Computed values

With DFT-PBEsol, we obtain for CrB-type YCo (remark: without LO-TO splitting) a highest optical phonon frequency at Γ of 260 1/cm.

Calculations on Pd3Ag (Pm-3m) with DFT-r2SCAN (remark: without LO-TO splitting) yield a highest optical phonon frequency at Γ of 208 1/cm.